Simulation summary

Compound & Space group & Case & Functional & Result & experimental value \\
\hline
Ge$_{8}$SiSn$_{3}$ & P3m1, No. 156 & +4.5% [11$\bar{2}$0]/[0001] shear strain & DFT-PBEsol & calculated bandgap energy 0.0 eV & - \\
HfNY$_{2}$ & Immm, No. 71 & at the lattice parameters of Sc$_{2}$HfN & PET-OMat-S (machine-learned potential) & lowest optical-branch frequency at the BZ center (negative for an imaginary mode) 126.9 1/cm & - \\
Cd$_{2}$GeSe$_{4}$ & I$\bar{4}$2m, No. 121 & +2.4% (001) biaxial strain & DFT-PBEsol & lowest optical-branch frequency at the BZ center (negative for an imaginary mode) 50.24 1/cm; ε$_{∞}$ (isotropic average) 7.212; static refractive index n(0) averaged over directions 2.685 & - \\
Nb$_{2}$W & I4/mmm, No. 139 & - & DFT-HSE06 & calculated bandgap energy 0.0 eV & - \\
CdHg$_{2}$In$_{3}$Sb$_{3}$Te$_{3}$ & Cm, No. 8 & - & B3PW91 & calculated bandgap energy 0.7 eV & - \\
Sc2CrN3 & C2/m & - & DFT-r2SCAN & ΔH$_{f}$ -1.7 eV atom⁻¹ & - \\
NaAlS2 & I-4m2 & - & OFR2 & volume per atom 20 Å^3/atom & - \\
B5N4P & I-4 & +0.8% uniaxial strain along [001] & DFT-HSE06 & calculated bandgap energy 4.3 eV & - \\
As$_{2}$In$_{5}$P$_{3}$ & I$\bar{4}$m2, No. 119 & - & DFT-r2SCAN & m$_{e}$* 0.04 m₀ & - \\
HfS$_{2}$Se$_{4}$Te$_{2}$Zr$_{3}$ & Cm, No. 8 & - & rVV10 & bulk modulus 31 GPa & - \\
Zr2NbAuN & P4/mmm & - & DFT-PBEsol & mean density of states in a window of roughly ±0.2 eV centred on E$_{F}$ 0.596 states/eV per atom; G$_{VRH}$ 78.88 GPa; isotropic Young's modulus in the Voigt–Reuss–Hill (VRH) scheme 207.9 GPa; C$_{11}$ 322.1 GPa; C$_{12}$ 102.4 GPa; C$_{13}$ 114.4 GPa & - \\
AgCd$_{2}$Zn & Pm, No. 6 & - & DFT (LDA) & volume per atom 17 Å^3/atom & - \\
rock-salt PbSe & Fm-3m & - & vdW-DF-cx & calculated bandgap energy 0.5 eV & band gap 0.27 eV (halite) \\
I$_{4}$LiSc & P2/m, No. 10 & - & optB88-vdW & volume per atom 35 Å^3/atom & - \\
Cu$_{2}$MnSb & Fm$\bar{3}$m, No. 225 & - & SevenNet-l3i5 (machine-learned potential) & ΔH$_{f}$ 0.2 eV atom⁻¹ & - \\
F$_{6}$MgSn & Fm$\bar{3}$m, No. 225 & - & DFT-HSE06 & calculated bandgap energy 7.5 eV & - \\